Calculated properties

PET-MAD-S 1.6 (machine-learned potential) predicts that ordered AlAs0.5Sb0.5 in P-4m2 ([110] axis strained uniaxially by +2%) has a total energy per atom referenced to zero strain of 1.999 meV/atom and an applied uniaxial stress (σ > 0 for tension) of 1.227 GPa.
DFT-LDA predicts that a nanosheet of ordered TlCl0.5I0.5 (+6% in-plane biaxial strain) has a total energy per atom referenced to zero strain of 35.32 meV/atom and an avg. in-plane σ2D (tension > 0) of 1.572 N/m.
GGA-PBEsol predicts that ordered Mg0.1Cd0.1Zn0.8O in P3m1 ([1-100] axis strained uniaxially by +1%) has a total energy per atom referenced to zero strain of 0.379 meV/atom and an applied uniaxial stress (σ > 0 for tension) of 1.092 GPa.
PET-OMat-S (machine-learned potential) predicts that MnFePd3Co3 in P2/m (biaxially strained by +1.5% in the (010) plane) has a total energy per atom referenced to zero strain of 1.866 meV/atom and an average of the two in-plane principal stresses (tension taken as positive) of 1.445 GPa.
GGA-PBE predicts that SiGeN2O in Cc ([100] axis strained uniaxially by -2%) has a total energy per atom referenced to zero strain of 3.430 meV/atom and an applied uniaxial stress (σ > 0 for tension) of -3.885 GPa.
TPSS gives cubic LaAlO3 ([111] axis strained uniaxially by -3%) a total energy per atom referenced to zero strain of 12.88 meV/atom and an applied uniaxial stress (σ > 0 for tension) of -12.51 GPa.
GGA-PBE predicts that a nanosheet of WSSe (+0.8% in-plane biaxial strain) has a total energy per atom referenced to zero strain of 1.565 meV/atom and an avg. in-plane σ2D (tension > 0) of 1.233 N/m.
SevenNet-0 (machine-learned potential) gives ScInAl2O6 in R3 (biaxially strained by -2% in the (10-10) plane) a total energy per atom referenced to zero strain of 7.501 meV/atom and an average of the two in-plane principal stresses (tension taken as positive) of -5.933 GPa.
CHGNet 0.3.0 (machine-learned potential) predicts that ordered Ge0.75Si0.25O2 in P2 ([100] axis strained by +4.5%, remaining dimensions unchanged) has a total energy per atom referenced to zero strain of 17.37 meV/atom and an applied uniaxial stress (σ > 0 for tension) of 12.78 GPa.
SevenNet-l3i5 (machine-learned potential) gives Mg7La in P4/mmm (+2% biaxial strain in the (001) plane) a total energy per atom referenced to zero strain of 0.839 meV/atom and an average of the two in-plane principal stresses (tension taken as positive) of 0.251 GPa.
MACE-MPA-0+D3(BJ) (machine-learned potential) predicts that ordered MoS1.5Se0.5 in R3m (biaxially strained by -1% in the (0001) plane) has a total energy per atom referenced to zero strain of 3.822 meV/atom and an average of the two in-plane principal stresses (tension taken as positive) of -3.432 GPa.
PET-OMAD-S (machine-learned potential) gives Nb2Cr2CN in P4mm ([100] axis strained uniaxially by +3%) a total energy per atom referenced to zero strain of 8.078 meV/atom and an applied uniaxial stress (σ > 0 for tension) of 7.782 GPa.
GGA-PBEsol gives PbRuO4 in P-421m (biaxially strained by -2% in the (100) plane) a total energy per atom referenced to zero strain of 4.817 meV/atom and an average of the two in-plane principal stresses (tension taken as positive) of -3.130 GPa.
MACE-MPA-0 (machine-learned potential) gives Ta2TiVC4 in P2/m (biaxially strained by +1% in the (001) plane) a total energy per atom referenced to zero strain of 3.872 meV/atom and an average of the two in-plane principal stresses (tension taken as positive) of 5.895 GPa.
PET-MAD-S 1.6 (machine-learned potential) gives ordered Ta0.5Nb0.5P in Imm2 (+2% biaxial (001) strain at constant perpendicular cell length) a total energy per atom referenced to zero strain of 16.18 meV/atom and an average of the two in-plane principal stresses (tension taken as positive) of 7.922 GPa.
r²SCAN predicts that ordered Ge0.25Si0.75 in Pmc21 ([001], [100] shear strain component = +4.5%) has a total energy per atom referenced to zero strain of 6.819 meV/atom and a shear stress σs of 2.340 GPa.